transition state of the gas-phase protolysis MoO2(acac)2 + CH3OH → MoO2(CH3O)(acac) + Hacac, singlet path; Hacac: acetylacetone (enol), acac: acetylacetonate / ωB97X-D3(BJ) / Mo-O distance (breaking bond): 2.15 Å / Mo-O Mayer bond order (breaking bond): 0.38 / H-O distance (breaking bond): 1.18 Å / H-O Mayer bond order (breaking bond): 0.52 / Mo-O distance (forming bond): 2.02 Å / Mo-O Mayer bond order (forming bond): 0.59